transition-state theory on optB88-vdW//r2SCAN+rVV10 gives GeCl4 adsorbed on methyl-functionalized amorphous SiO₂ (model of SiOCH) with 2.8 Si-CH₃/nm² and 1.4 OH/nm² (surface cell area 1.45 nm²) (remark: not checked against measurements; one patch of a glass that a learned potential made; the slab may have a lower form) a Arrhenius activation energy of molecular desorption (250 °C) of 0.51 eV, a log10 of the rate constant of molecular desorption in s⁻¹ (150 °C) of 9.7, a log10 of the rate constant of molecular desorption in s⁻¹ (250 °C) of 10.9, a log10 of the rate constant of molecular desorption in s⁻¹ (350 °C) of 11.7 and a log10 of the rate constant of molecular desorption in s⁻¹ (450 °C) of 12.2.